Calculations on Zn at the Au position (8-fold site) in Ag2Au9Sr3 [C2/m, #12] (site fraction 1/18) with WC yield a N(E) within ~0.4 eV of EF of 0.296 states/eV per atom.

Calculations on a neutral vacant Hg site (next to 4 Te) in ordered HgS0.2Se0.2Te0.6 [Cm, #8] (30-atom supercell, referenced to the pure elements) with DFT (r2SCAN) yield a defect formation energy of 1.43 eV.

With DFT-PBEsol, we obtain for FeB [Pnma, #62] a net spin moment of 0.55 μB/atom. Experimentally, it has a saturation moment per atom of 0.56 μB (FeB type, bulk magnetic measurements).

Calculations on the neutral N interstitial in WNbGeSi3 [P4mm, #99] (24-atom supercell, referenced to the pure elements) with DFT (LDA) (remark: doubtful: it includes the strain energy of another functional's geometry) yield a defect formation energy of 1.68 eV.

Calculations on GeC [P42/mnm] with DFT (r2SCAN) (remark: doubtful) yield an electron effective mass m* of 0.38 m0.

Calculations on Mo2NbTa2S10 [Cm, #8] with BEEF-vdW yield a N(E) within ~0.4 eV of EF of 0.421 states/eV per atom.

Calculations on As at the Sb position in SnNi2Sb [Pmmn, #59] (site fraction 1/8) with DFT (r2SCAN) yield an a of 3.945 Å, a unit cell dimension b of 5.061 Å, a unit-cell edge length c of 6.735 Å, a ⟨dNN⟩ (dopant site, 6-fold coordination) of 2.455 Å and a volumetric strain based on volume per atom of -1.113 %.

With DFT (r2SCAN), we obtain for a neutral vacant N site in InHf4MgN2 [P-6m2, #187] (32-atom supercell, referenced to the pure elements) (remark: doubtful) a defect formation energy of 4.39 eV.

With DFT-PBEsol, we obtain for MgBaS2O8 [R-3, #148] an ε(0) of 8.1.

With v2-sregTM, we obtain for the (110) surface of Zr2PdGa [P4/mmm] (8.5 Å film) a N(E) within ~0.2 eV of EF of 1.071 states/eV per atom.

Calculations on Ge substituting for Sb (3-fold site) in BaSb3 [C2/m] (1 in 24) with DFT-PBEsol yield a N(E) within ~0.4 eV of EF of 0.228 states/eV per atom.

With DFT (r2SCAN), we obtain for a (110)-oriented surface of AuPdZr4 [P4/mmm, #123] (7.0 Å thick) a N(E) within ~0.2 eV of EF of 1.449 states/eV per atom.

Calculations on SnGaMg14 [P-6m2, #187] with DFT-PBEsol yield a N(E) within ~0.4 eV of EF of 0.418 states/eV per atom.

With SevenNet-l3i5 (machine-learned potential), we obtain for Sc3CuZn2CdSi2 [Amm2] a cell volume per atom of 17.3 Å³ per atom.

Calculations on a (001)-oriented surface of NbVO4 [I4_1/a, #88] (7.6 Å thick) with hybrid DFT (HSE06) yield a max. atomic spin moment ms of 1.610 μB.

With DFT (r2SCAN), we obtain for a neutral Cd antisite on the Sn site in ordered CdSn0.5Si0.5O3 [R3, #146] (40-atom supercell, referenced to the pure elements) a defect formation energy of 4.84 eV.